{"formula": "V₄Mn", "sg": "I4/m, No. 87", "xc": "HISS", "calculated energy gap [eV]": 0.00}
{"formula": "Ni₃Pt₄Cu", "sg": "P4/mmm, No. 123", "xc": "DFT-LDA", "total magnetic moment per atom [μB per atom]": 0.31}
{"formula": "CoPdSi₂", "sg": "Pmc2₁, No. 26", "case": "on the lattice of PtPdSi2", "xc": "LAK", "D(E) averaged from about 0.2 eV below to about 0.2 eV above EF [states/eV per atom]": 0.321}
{"formula": "ordered SnS₀.₅Se₀.₅", "sg": "Pmn2₁, No. 31", "xc": "r2SCAN+rVV10", "calculated energy gap [eV]": 0.85}
{"formula": "CsCuF₆", "sg": "R-3, No. 148", "case": "+1.5% biaxial strain in the (10-10) plane", "xc": "HSE06 hybrid DFT", "volume per atom [Å3/atom]": 18.3}
{"formula": "monoclinic benzene (C₆H₆)", "xc": "r2SCAN+D3(BJ)", "electron effective mass m* [m_0]": 1.42}
{"formula": "Pb3O4", "sg": "Pbam", "xc": "r2SCAN meta-GGA", "energy at which optical absorption first reaches 10 per micrometre [eV]": 2.728, "R(589 nm) [%]": 22.98, "refractive index at 589 nm": 2.835, "imaginary part of the refractive index at 589 nm": 0.122, "refractive index at 193 nm": 2.028, "imaginary part of the refractive index at 193 nm": 1.694, "lab value": "Pb3O4 (P42/mbc): refractive index = 2.42 (at 589 nm)"}
{"formula": "CaS₂C₂O₆H₆", "sg": "R-3, No. 148", "case": "on the lattice of CaS2C2O6F6", "xc": "SOGGA", "electron effective mass m* [m_0]": 0.90}